crystal & space group & functional & E_f [eV atom⁻¹] \\
\hline
NaLiMgGe & F-43m & r2SCAN & -0.26 \\
Mg2ZrRh & I4/mmm & r2SCAN & -0.38 \\